First-principles data

formula  symmetry  method  remark  E_f [eV per atom]
Au1 Br2 Rb3  Immm  DFT (PBEsol)  -  -1.3
Ag4 Pd1 Rh1  Pmmm  BLYP  doubtful: it includes the strain energy of another functional's geometry  0.2
Hg3 S1 Te2  Cmc2₁  PET-OMAD-S (machine-learned potential)  -  -0.1
Cl2 Cu1 Rb1  P4/nmm  PET-OMat-S (machine-learned potential)  -  -1.3
Cd1 Cs1 Li1 S2  I4̄m2  MACE-MPA-0+D3(BJ) (machine-learned potential)  -  -1.2
Pt1 Rh1  Pm3̄m  hybrid DFT (HSE06)  -  0.2
As1 Ga6 P2 Sb3  C2/m  r2SCAN+SOC  -  0.0
Zr2NiSi  P21/m  vdW-DF-C09  doubtful: it includes the strain energy of another functional's geometry  -0.7
Ag4 Ca1 P2  R3̄m  DFT (r2SCAN)  -  -0.3
N1 Ti4  Cmmm  RPA@r2SCAN  -  -0.8
Au2 In2 Mg1 Sr1  P3̄m1  OFR2  -  -0.5
F4 K1 Mg1 Tl1  I4mm  SevenNet-l3i5 (machine-learned potential)  -  -2.9
Cu6 Ta1 V1 Zn4  I4/mmm  DFT (r2SCAN)  -  0.0
AlTiSiN  P63mc  DFT (PBEsol)  -  -0.5
Ir2CuAgAl4  C222  DFT (PBEsol)  -  -0.6
ordered SnSe₀.₆Te₀.₄  C2/m  PET-OMAD-S (machine-learned potential)  -  -0.4
ordered Mg₀.₅Zn₀.₅Se  R3̄m  DFT (r2SCAN)  -  -1.0
Al3 As1 B1 P3  Pmm2  DFT (r2SCAN)  -  -0.4
BaCaZnP2  Cmc21  DFT (r2SCAN)  -  -1.2
ordered Mg₀.₂₅Cd₀.₂₅Zn₀.₅O  I4̄m2  DFT-LDA  -  -2.0
ordered In₀.₅Al₀.₂₅Ga₀.₂₅Se  Cm  PET-OMAD-S+D3(BJ) (machine-learned potential)  doubtful: it relaxed to a cell whose proportions differ from the given one's by over 8%  -0.5
Ag1 Cl6 Na1 Sn2  R3  SevenNet-0 (machine-learned potential)  -  -1.1
Al1 C3 N1 Sn3  Pm  DFT-LDA  -  0.3
Cu1 Mo1 Ru2  I4/mmm  optB86b-vdW  -  0.2